Calculations on AgBC4N4 (silver tetracyanoborate) (space group P-43m) ((001) plane strained biaxially by +1.6%, remaining dimensions unchanged) with r2SCAN meta-GGA yield an onset of strong absorption (10 per μm) of 4.634 eV, a reflectance at 589 nm of 6.197 %, a refractive index at 589 nm of 1.663, an extinction coefficient at 589 nm of 0.000, a refractive index at 193 nm of 1.655 and an extinction coefficient at 193 nm of 0.006.
With rev-vdW-DF2, we obtain for Mo2RhPt (space group Cmmm) a calculated band gap of 0.00 eV.
Calculations on C16H10HgN4S4 (space group C2) ((001)-plane biaxial strain: -0.8%) with PET-OMAD-S+D3(BJ) (machine-learned potential) yield an energy relative to the unstrained cell of 0.104 meV/atom and a mean in-plane stress, positive in tension of -0.198 GPa.
Calculations on Nb4MnRu (space group Pmma) with r²SCAN-L (remark: doubtful: it includes the strain energy of another functional's geometry) yield an energy relative to the Pmmn order of 4.714 meV/atom.
Calculations on Ti2NbCo8Al (space group Fmmm) (-1% biaxial strain in the (001) plane) with r2SCAN meta-GGA yield a density of states within about 0.4 eV of the Fermi level of 0.858 states/eV per atom, an energy relative to the unstrained cell of 2.622 meV/atom and a mean in-plane stress, positive in tension of -3.626 GPa.
With r2SCAN meta-GGA, we obtain for Pt3Ni3GeSi5 (space group P4mm) an elastic constant C33 of 393.9 GPa, an elastic constant C44 of 89.09 GPa and a Poisson's ratio (Hill average) of 0.325.
With DFT (PBEsol), we obtain for BaSr3Au4Sn4 (space group C2/m) a volume of 27.4 Å³/atom.
Calculations on C34H20F4O2 (space group P-1) (under 4.5 GPa pressure) with HISS (remark: doubtful) yield a hole mass (harmonic mean over directions) of 1.256 m_e.
Calculations on In2Al5As6P (space group R3m) with r2SCAN meta-GGA yield a density of 4.175 g/cm³, a mean distance to the nearest neighbour of 2.458 Å, a lattice constant a of 4.079 Å, a lattice constant c of 70.00 Å and a mean distance from the P site to its 4 nearest neighbours of 2.482 Å.
With rVV10, we obtain for LaRuZn4 (space group F-43m) a formation energy of -0.19 eV/atom.
With PET-OMat-S+D3(BJ) (machine-learned potential), we obtain for BeCu2GeS4 (space group I-4) a volume of 16.8 Å³/atom.
Calculations on ScC2 (space group C2/m) with DFT (PBEsol) yield a formation energy of -0.33 eV/atom.